Computed values

the first TS in the Ge-O bond-breaking reaction of HF₂⁻(aq) with the GeO₂ model cluster Ge(OGeH₃)₂(OH)-OGeH₃ (3 further explicit waters, etchant at 1 mol/L, associative path; at this point: Ge-F forms) was studied in ωB97M-V/SMD//B3LYP-D4, where its Wiberg bond order between the central Ge and the leaving O equals 0.79, its IAO atomic charge at the Ge centre equals 1.72 e, its charge of the departing O atom in the intrinsic atomic orbital basis equals -0.93 e and its Wiberg index of the developing Ge···F bond equals 0.13. Within ωB97M-V/SMD//B3LYP-D4, the first transition state in the aqueous cleavage of the Ge-O bond of Ge(OH)F2-OSiH3 (a cluster model of SiGe's oxide) by HCl (3 further explicit waters, etchant at 1 mol/L, its parts already together, associative path; at this point: Ge-Cl forms) is found to have a Wiberg bond order between the central Ge and the leaving O of 0.76, an IAO atomic charge at the Ge centre of 1.91 e, a charge of the departing O atom in the intrinsic atomic orbital basis of -0.95 e and a Wiberg index of the developing Ge···Cl bond of 0.04. the third intermediate in the aqueous cleavage of the Ge-O bond of Ge(OH)3-OSiH3 (a cluster model of SiGe's oxide) by acid hydrolysis with H3O⁺ (4 further explicit waters, etchant at 1 mol/L, associative path; at this point: adduct) was studied in ωB97M-V/SMD//B3LYP-D4, where its Wiberg bond order between the central Ge and the leaving O equals 0.29, its IAO atomic charge at the Ge centre equals 1.75 e and its charge of the departing O atom in the intrinsic atomic orbital basis equals -0.85 e. the second transition state in the aqueous cleavage of the Ge-O bond of Ge(OH)3-OSiH3 (a cluster model of SiGe's oxide) by acid hydrolysis with H3O⁺ (2 further explicit waters, etchant at 1 mol/L, associative path; at this point: H transfer) was studied in ωB97M-V/SMD//B3LYP-D4, where its Wiberg bond order between the central Ge and the leaving O equals 0.51, its IAO atomic charge at the Ge centre equals 1.75 e and its charge of the departing O atom in the intrinsic atomic orbital basis equals -0.89 e. Within ωB97M-V/SMD//B3LYP-D4, the second intermediate in the aqueous cleavage of the Ge-O bond of Ge(OH)₃-OGe(OH)₃ (a cluster model of GeO₂) by F⁻ (4 further explicit waters, etchant at 1 mol/L, associative path; at this point: adduct) is found to have a Wiberg bond order between the central Ge and the leaving O of 0.44, an IAO atomic charge at the Ge centre of 1.78 e, a charge of the departing O atom in the intrinsic atomic orbital basis of -0.81 e and a Ge-F Wiberg bond order (new bond) of 0.50. Within ωB97M-V/SMD//B3LYP-D4, the fourth transition state in the aqueous cleavage of the Ge-O bond of Ge(OH)3-OGe(OH)3 (a cluster model of GeO2) by acid hydrolysis with H3O⁺ (4 further explicit waters, etchant at 1 mol/L, associative path; at this point: Ge-O breaks) is found to have a Wiberg bond order between the central Ge and the leaving O of 0.17, an IAO atomic charge at the Ge centre of 1.77 e and a charge of the departing O atom in the intrinsic atomic orbital basis of -0.83 e.